## near-interface oxygen vacancy in a-HfO<sub>2</sub>/a-Al<sub>2</sub>O<sub>3</sub>, 0.3 Å deep in the a-Al<sub>2</sub>O<sub>3</sub> layer measured from interface 2, bonded to 1 Al and 2 Hf
HISS results
remark: one site in one model; one charge is only metastable; the glass itself may hold the carrier; the defect moves or rebonds away from this site; not converged with the cell's size; a lower structure may be missing; the same calculation in HSE06 missed its lab check
transition level above valence band of amorphous HfO2 (+2/+1): 7.01 eV

## an O vacancy near the interface of amorphous HfO2 on amorphous SiO2, 0.3 Å into the amorphous HfO2 from interface 1
r2SCAN meta-GGA results
remark: one site in one model; a lower structure may be missing; the same calculation in HSE06 missed its lab check
transition level above valence band of amorphous HfO2 (+2/0): 2.38 eV